First-principles data

According to PET-OMat-S (machine-learned potential), Ge2Pt in Pnnm (shear strain of +1.5% between the [010] and [100] directions) has an elastic strain energy of 0.945 meV atom⁻¹ and a shearing stress of 1.039 GPa.
At the DFT (PBEsol) level, Cu2InO4Sc in C2/m (ε = +1.5% along [001], all other strain components zero) shows an elastic strain energy of 1.416 meV atom⁻¹ and an applied uniaxial stress (σ > 0 for tension) of 2.657 GPa.
At the rigid-ion Morse (force field) level, O6SnSr2Ti in Fm-3m ((001)-plane biaxial strain: +2%) shows an elastic strain energy of 8.411 meV atom⁻¹ and an average in-plane normal stress (+ tensile, − compressive) of 5.097 GPa.
At the DFT (PBEsol) level, GeN4Sn2 in P21/m (-1% uniaxial strain parallel to [001]) shows an elastic strain energy of 0.609 meV atom⁻¹ and an applied uniaxial stress (σ > 0 for tension) of -1.090 GPa.
At the MACE-MPA-0 (machine-learned potential) level, Nb2Ru5Ti3 in P2/m (+1.6% uniaxial strain parallel to [100]) shows an elastic strain energy of 2.243 meV atom⁻¹ and an applied uniaxial stress (σ > 0 for tension) of 2.912 GPa.
At the PET-OMat-S (machine-learned potential) level, PdPtSi2 in Pmn21 ((001)-plane biaxial strain: +1.6%) shows an elastic strain energy of 5.691 meV atom⁻¹ and an average in-plane normal stress (+ tensile, − compressive) of 3.620 GPa.
At the PBE+D3(BJ) level, ordered WSe1.25S0.75 in Cm ((100)-plane biaxial strain: -1.2%) shows an elastic strain energy of 4.501 meV atom⁻¹ and an average in-plane normal stress (+ tensile, − compressive) of -3.228 GPa.
According to EAM (force field), Co3Fe4Pt in Cmmm (-1% uniaxial strain parallel to [010]) has an elastic strain energy of 0.354 meV atom⁻¹ and an applied uniaxial stress (σ > 0 for tension) of -0.990 GPa.